Compound	System	Theory	Remark	Defect transition level (-1/-2) above EV of In0.5Ga0.5As [eV]
a Ga vacancy near the interface of Al2O3 on In0.5Ga0.5As(110)	5.0 Å into the In0.5Ga0.5As from interface 1, the upper (110) face of In0.5Ga0.5As against Al2O3, at a site bonded to 4 As	DFT-r2SCAN	one site in one model; one charge is only metastable; not converged with the cell's size; the same calculation in HSE06 missed its lab check	-0.03